First-principles data

- reaction Rh(CH2CHCHCH2)(Cp)* → Rh(CH2CHCCH2)(Cp)* + H* on Rh(111) precovered with 10.2 O per nm², lateral cell area: 1.57 nm²: RPBE//rev-vdW-DF2 (remark: any barrier to entering the layer is left out) transition-state energy referenced to the vapour-phase reactant 1.38 eV
- HCOOH* → CHOH* + O* on Mo(110) already carrying 1.7 × 10¹⁴ (CH$_3$)$_3$CN/cm², lateral cell area: 1.75 nm²: r2SCAN+rVV10//rev-vdW-DF2 (remark: the same calculation in rev-vdW-DF2 missed its lab check on clean surfaces' barriers; any barrier to entering the layer is left out) transition-state energy referenced to the vapour-phase reactant -1.56 eV
- the reaction CH3OH* → CH3O* + H* on Ru(0001) precovered with 2.5 acac per nm², 1.59 nm² cell, acac: acetylacetonate: optB88-vdW//rev-vdW-DF2 (remark: the same calculation in rev-vdW-DF2 missed its lab check on clean surfaces' barriers; any barrier to entering the layer is left out) transition-state energy referenced to the vapour-phase reactant -0.11 eV
- the reaction Ir(CH2CHCH2)(CO)3* → Ir(CH2CCH2)(CO)3* + H* on Ir(211) precovered with 7.7 NH per nm², 1.82 nm² cell: RPBE//rev-vdW-DF2 (remark: the barrier may be far too high, as the path may not begin at the reactant's lowest pose) transition-state energy referenced to the vapour-phase reactant 0.23 eV, difference in gas-referenced transition-state energy between the covered and clean surfaces (covered − clean) 1.91 eV